Calculated properties

formula  case  functional  remark  log10 gas pressure (bar, 25 °C)  log10 gas pressure (bar, 100 °C)  log10 gas pressure (bar, 400 °C)
additional H atom in a-W64B20N16  mean across supercells, equilibrium occupancy θ = 0.5 at the most stable site, ideal H2 gas  PBEsol on rescaled r²SCAN geometries  not checked against measurements; a learned potential made the glass  0.8  2.0  4.3
additional Cl atom in a-Ti35Al15N50  mean across supercells, equilibrium occupancy θ = 0.5 at the most stable site, ideal Cl2 gas  r2SCAN  not checked against measurements; the glass itself settled at a site, which makes this unsure; a cell of the glass isn't fully settled; a most stable site has a host atom moved to another place, and a lower one may have been missed; a site's energy may be too low, if the glass itself settled; a learned potential made the glass  -52.2  -39.8  -18.0